La₂IrRhP₂O₂ (space group P4̄m2, tetragonal), substitutional Mn impurity at the Rh site, 1/4 substitution | DFT-r2SCAN | D(E) averaged from about 0.4 eV below to about 0.4 eV above EF 0.267 states/eV per atom
(112̄0) Ti₄SiC₂Sb surface (space group P6̄m2, hexagonal), 6.2 Å slab | r²SCAN+SOC | work function 3.53 eV
Ni11AsSi4 (space group P4/mmm), middle pair | SevenNet-l3i5 (machine-learned potential) | energy of the pair relative to the two isolated defects 0.109 eV
Cd₂HgSe₃ (space group Imm2, orthorhombic), substitutional Li impurity at the Hg site, 1/5 substitution | rev-vdW-DF2 (remark: doubtful: it includes the strain energy of another functional's geometry) | ΔE_sub -1.14 eV
Ge₅Si₇C₄ (space group P1, triclinic), neutral Si vacancy (site 1 of 7), cell size N_atoms = 32 | DFT-PBEsol | D(E) averaged from about 0.4 eV below to about 0.4 eV above EF 0.165 states/eV per atom
(101) scheelite-type LiBiF₄ surface, 4.8 Å slab | SCAN+rVV10 | calculated direct gap Eg,dir 5.557 eV
GaAlBi2 (space group R3m), (11-20) surface, 6.7 Å film | DFT-PBEsol | D(E) averaged from about 0.2 eV below to about 0.2 eV above EF 0.233 states/eV per atom
(010) Sr₄Ag surface (space group Fdd2, orthorhombic), 3.8 Å slab | DFT-r2SCAN | work function 2.59 eV
BaNi2Ga2 (space group I4/mmm), (100) surface, 10.4 Å film | DFT-HSE06 | work function 3.16 eV
Ti₅In (space group P6̄2m, hexagonal), neutral Ti vacancy (next to 2 In and 10 Ti), cell size N_atoms = 36 | DFT-r2SCAN | D(E) averaged from about 0.4 eV below to about 0.4 eV above EF 1.017 states/eV per atom
Zr₄InC₂Se (space group P6̄m2, hexagonal), neutral Zr vacancy (site 2 of 2), cell size N_atoms = 32 | DFT-r2SCAN | D(E) averaged from about 0.4 eV below to about 0.4 eV above EF 0.350 states/eV per atom
PbSn2SSe2 (space group I4/mmm), neutral Se vacancy, 30-atom cell | B3LYP+SOC (remark: doubtful: the cells may differ in a second way, such as a distortion that only some of them made, so their differences needn't come from the stated change) | calculated largest energy gap near the Fermi level 0.351 eV | calculated energy separation between the highest filled and lowest empty states 0.351 eV
FeIr3Ag2Rh10 (space group Pmm2), close pair | DFT-r2SCAN | D(E) averaged from about 0.4 eV below to about 0.4 eV above EF 1.133 states/eV per atom | spin polarization around the Fermi energy -2.87 % | maximum spin magnetic moment on a single atom 3.430 μB | energy of the pair relative to the two isolated defects -0.153 eV
ZrNiInSe₃ (space group Cmcm, orthorhombic), neutral Ni vacancy, cell size N_atoms = 36 | r²SCAN+rVV10 | D(E) averaged from about 0.4 eV below to about 0.4 eV above EF 0.487 states/eV per atom
Hf₃Rh₂PdGaAl₂ (space group Amm2, orthorhombic) | DFT (LDA) | D(E) averaged from about 0.2 eV below to about 0.2 eV above EF 0.489 states/eV per atom
Nb₃Mo₉S₆As₂Se₁₆ (space group Cm, monoclinic), large pair separation | DFT-r2SCAN (remark: doubtful: it includes the strain energy of another functional's geometry) | energy of the pair relative to the two isolated defects -0.073 eV
AuCu₄Sn (space group F4̄3m, cubic), substitutional Si impurity at the Sn site, 1/4 substitution | DFT-HSE06 | ΔE_sub 0.62 eV
Bi₄Al₃GaO₁₂ (space group P2, monoclinic) | SevenNet-0 (machine-learned potential) | B0 82 GPa
In₄S₃Se₃ (space group Pm, monoclinic), 2D form, N = 2 layers | r²SCAN+D3(BJ)-ATM+SOC (remark: doubtful) | electron affinity (EA) 4.42 eV
(001) Mg₂PdSn₂ surface (space group I4₁/amd, tetragonal), 4.9 Å slab | HISS (remark: doubtful: it includes the strain energy of another functional's geometry) | surface energy γ 0.88 J m-2
chalcopyrite cadmium germanium diarsenide (space group I4̄2d, tetragonal) | DFT-r2SCAN | cell parameter a 5.987 Å | c-axis lattice parameter 11.27 Å; vs expt.: a = 5.942 Å (chalcopyrite, X-ray diffraction)
Sc2Co3Pt (space group R-3m) | MACE-MPA-0 (machine-learned potential) | B0 157 GPa
ScPdNiGa (space group F-43m), neutral Sc-on-Pd antisite, 32-atom cell | r²SCAN+rVV10 | D(E) averaged from about 0.4 eV below to about 0.4 eV above EF 0.582 states/eV per atom
(101̄0) Ti₃Mo₃Al₂ surface (space group R32, rhombohedral), 10.2 Å slab | HISS | D(E) averaged from about 0.2 eV below to about 0.2 eV above EF 0.616 states/eV per atom
Mn4SnSb3 (space group P-6m2), neutral Sb-on-Mn antisite (next to 2 Mn, 3 Sb and 3 Sn), 32-atom cell | PBEsol+DMFT | largest screened d-shell local moment in the paramagnetic phase 2.985 μB | instantaneous d-shell moment (maximum over sites) 3.235 μB
Rh₄As₄TeSe₃ (space group R3, rhombohedral) | DFT-PBEsol | ΔEf -0.58 eV per atom
Hf₃Zr₂C₂N₃ (space group Cm, monoclinic) | DFT-HSE06 | D(E) averaged from about 0.4 eV below to about 0.4 eV above EF 0.204 states/eV per atom
(100) silver nickel oxide surface (space group C2/m, monoclinic), 10.4 Å slab | DFT-PBEsol | calculated energy gap 0.00 eV
LaRuFeP₂ (space group I4̄m2, tetragonal), substitutional Hf impurity at the La site, 1/5 substitution | DFT-PBEsol | ΔE_sub 1.66 eV
ZrNbCAs (space group P3̄m1, trigonal) | MS0 | D(E) averaged from about 0.4 eV below to about 0.4 eV above EF 0.216 states/eV per atom
Hf₃NbC₄ (space group Cmmm, orthorhombic), substitutional Si impurity at the C site (next to 4 Hf and 2 Nb), 1/16 substitution | DFT-r2SCAN | D(E) averaged from about 0.4 eV below to about 0.4 eV above EF 0.226 states/eV per atom
(100) Zn₂GaNO₂ surface (space group Cmc2₁, orthorhombic), 4.8 Å slab | DFT-r2SCAN | surface energy γ 1.02 J m-2